Simulation summary

Calculations on KInMo2O8 (R-3) with DFT-r2SCAN yield an E_form of -2.11 eV atom⁻¹.

Calculations on CuScTe2 (P2/m) with HSE06+D3 yield an E_form of -0.94 eV atom⁻¹.

With DFT-HSE06, we obtain for K3Ba3AsP2 (Cmcm) a calculated bandgap of 1.21 eV.

With DFT-HSE06, we obtain for RbNaSe (P4/nmm) a calculated bandgap of 2.97 eV.